Computed values

YFe2Si3 (P-3m1, #164), dilute-limit Ga incorporation
functional: DFT-PBEsol
enthalpy of solution of Ga: -0.14 eV
Ga solution enthalpy at saturation: 0.33 eV
Ga-induced volume change per dopant atom: 3.2 Å3
solution enthalpy difference (at saturation minus from the element): 0.47 eV

Co3AlSi5 (Imm2), dilute Ga solute
functional: DFT (r2SCAN)
enthalpy of solution of Ga: 0.21 eV
Ga solution enthalpy at saturation: 0.21 eV
Ga-induced volume change per dopant atom: 9.0 Å3
solution enthalpy difference (at saturation minus from the element): 0.00 eV

Co3NiSi4 (R3, #146), dilute-limit Ga incorporation
functional: DFT (r2SCAN)
enthalpy of solution of Ga: -0.09 eV
Ga solution enthalpy at saturation: 0.20 eV
Ga-induced volume change per dopant atom: 2.4 Å3
solution enthalpy difference (at saturation minus from the element): 0.29 eV

FeCoSi2 (P21, #4), dilute-limit Ga incorporation
functional: DFT (r2SCAN)
enthalpy of solution of Ga: 0.45 eV
Ga solution enthalpy at saturation: 0.52 eV
Ga-induced volume change per dopant atom: 3.5 Å3
solution enthalpy difference (at saturation minus from the element): 0.07 eV

C54 titanium digermanide, dilute-limit Ga incorporation
functional: DFT (r2SCAN)
enthalpy of solution of Ga: -0.03 eV
Ga solution enthalpy at saturation: 0.06 eV
Ga-induced volume change per dopant atom: 0.7 Å3
solution enthalpy difference (at saturation minus from the element): 0.09 eV

CsCl-type CoSi (Pm-3m), dilute Ga solute
functional: DFT (r2SCAN)
enthalpy of solution of Ga: -0.71 eV
Ga solution enthalpy at saturation: -0.14 eV
Ga-induced volume change per dopant atom: 2.2 Å3
solution enthalpy difference (at saturation minus from the element): 0.56 eV